First-principles data

InAlP$_2$(110) with a titanium monosilicide overlayer
functional: DFT-r2SCAN
interface energy: 0.739 J m⁻²

cadmium sulfide (10$\bar{1}$0) with an erbium monosilicide overlayer
functional: DFT-r2SCAN
interface energy: -0.866 J m⁻²

silicon(110) with a palladium monogermanide overlayer
functional: DFT-r2SCAN
interface energy: 0.511 J m⁻²

SiGe(110) with a calcium overlayer
functional: DFT-r2SCAN
interface energy: -1.42 J m⁻²

CdZnTe$_2$(001) with a zirconium disilicide overlayer
functional: DFT-r2SCAN
interface energy: 0.293 J m⁻²

gallium arsenide (110) with an Er$_3$Si$_5$ overlayer
functional: DFT-r2SCAN
interface energy: 0.0377 J m⁻²

boron arsenide (001) with a Ru$_2$Si overlayer
functional: DFT-r2SCAN
interface energy: 1.14 J m⁻²

In$_2$AsP(001) with a lutetium overlayer
functional: DFT-r2SCAN
interface energy: -2.71 J m⁻²